LDA predicts that the (0001) surface of hcp Sc (space group P63/mmc) (10.2 Å film) has a work function of 3.72 eV. In experiments on Sc (hcp, P63/mmc), the work function is 3.5 eV.
rev-vdW-DF2 predicts that an isolated sheet of ScGe<sub>2</sub>SbSe<sub>5</sub> (space group No. 156) (2 monolayers) (remark: doubtful) has a work function of 4.22 eV.
LDA gives the (0001) facet of hcp elemental manganese (film 4.0 angstroms in thickness) (remark: doubtful) a work function of 4.99 eV. As measured, Mn (α, I-43m) has a work function of 3.83 eV.
LDA gives the (11-20) surface of L11 PtCu (space group R-3m) (8.2 Å film) a work function of 5.16 eV.